Calculated properties

Calculations on SrCu₂Al₃ (Cmcm, no. 63) with r2SCAN yield a stiffness coefficient c11 of 117 GPa, a stiffness coefficient c12 of 54.2 GPa, a stiffness coefficient c13 of 32.0 GPa, a stiffness coefficient c22 of 135 GPa, a stiffness coefficient c23 of 53.3 GPa and a stiffness coefficient c33 of 174 GPa.